First-principles data

| formula | space group | method | result |
|---|---|---|---|
| hexagonal MnFeGa | P63/mmc | r²SCAN | crystal density 7.49 g/cm³; energy relative to the most stable decomposition products 71 meV/atom; E_coh 3.67 eV/atom; total density of states (TDOS) at E_F 0.22 per eV per atom |
| tetragonal Ba23Sr8VO32 | P4/mmm | r2SCAN0 | V/N 20 A^3/atom |
| monoclinic Na2Pb3S4 | C2/m | HSE06 with spin-orbit coupling | offset of the lowest direct bandgap above the fundamental bandgap (HSE06 hybrid functional with spin–orbit interaction) 0.00 eV |
| SnSiO3 | R-3 | r2SCAN+rVV10 | rigidity modulus 45 GPa; Young's modulus of elasticity 106 GPa |